DFT results

According to r²SCAN, Ni8Pt in #139 has a shear modulus μ of 104 GPa and a Young's modulus of 271 GPa.
At the r²SCAN level, CoGaGe2 in #164 shows a volume per atom of 15.8 Å³/atom.
According to r²SCAN, the Ti7Mn8Sn5(120) surface in #87 has a work function φ of 4.20 eV.
At the r²SCAN level, SrAg2As2O7 in C2 shows a compression modulus of 59 GPa.
According to r2SCAN+rVV10, HgInSe in R-3m has a magnetic moment per atom of 0.00 μB/atom.
According to r2SCAN+U, NiTiMoO6 in #15 has a ΔH_f of -2.20 eV per atom.
At the r²SCAN level, the Fe3Si(100) surface in #223 shows a work function φ of 3.88 eV.
At the r²SCAN level, CaHg2Cl6 in #162 shows a shear modulus μ of 7 GPa and a Young's modulus of 20 GPa.
At the r2SCAN+rVV10 level, PtIn2Se5 in #166 shows a magnetic moment per atom of 0.00 μB/atom.
At the r2SCAN+U+rVV10 level, CsFeI3 in #15 shows a ΔH_f of -1.00 eV per atom.
According to r²SCAN, Na4RuO4 in #87 has a volume per atom of 13.6 Å³/atom.
At the r²SCAN level, layered perovskite Sr2IrO4 shows a ΔH_f of -2.19 eV per atom.
At the r²SCAN level, Th2TiWN6 in #146 shows a volume per atom of 12.7 Å³/atom.
At the r²SCAN level, the B2 HfOs(210) surface shows a γ_surf of 3.10 J/m2.
At the r²SCAN level, LaAl2 in #74 shows a magnetic moment per atom of 0.00 μB/atom.
At the AMSET (on r2SCAN's bands) level, CuGa2PS2 in #119 (light: 638, lifetime: 1, gap: HSE06, bands: semilocal) shows an electron mobility μ_n in the solar cell of 658.2 cm² V⁻¹ s⁻¹ and a hole mobility in the cell of 74.2 cm² V⁻¹ s⁻¹.
According to r²SCAN, MgCu2Ag in #143 has a density ρ of 7.24 g/cm3, an energy above the lowest-energy combination of other phases of 25 meV atom⁻¹, a cohesive energy of 3.17 eV per atom and a total DOS at the Fermi energy of 0.36 per eV per atom.
At the r²SCAN level, Y2Zn2TaN5 in #8 shows a ΔH_f of -1.15 eV per atom.
According to r2SCAN+rVV10, Ni3GeS5 in #19 has a largest atomic magnetic moment of 0.99 Bohr magnetons, a magnetization of 0.00 T and a min(E_non-FM) − E_FM of -28 meV per magnetic atom.
At the r²SCAN level, ScFeSi in #62 shows a shear modulus μ of 70 GPa and a Young's modulus of 174 GPa.
According to r²SCAN, the (112) surface of NbFeGe in Pnma has a γ_surf of 1.92 J/m2.
At the r2SCAN+U level, CoFe2Sc2O7 in #186 shows a magnetic moment per atom of 0.00 μB/atom.
At the r2SCAN+rVV10 level, Y2FeS4 in #166 shows a volume per atom of 22.5 Å³/atom.
According to r²SCAN, Ga2C in #5 has a density ρ of 5.12 g/cm3, an energy above the lowest-energy combination of other phases of 63 meV atom⁻¹, a cohesive energy of 4.37 eV per atom and a total DOS at the Fermi energy of 0.20 per eV per atom.